Simulation summary

Compound	System	Functional	Remark	IAO atomic charge of silicon in the electronic ground state [e]
SiO2 on Si(001) under 1.5% biaxial compression	Si atom (bonded to 3 Si at 2.31 to 2.37 Å; 0.0 Å from the defect's centre; 0.7 Å into the Si from the interface) at a Si dangling bond (backed by three Si, a centre of the Pb family) (charge -1; 0.7 Å into the Si from the interface) in a stack	HSE	one small model of the interface	-0.31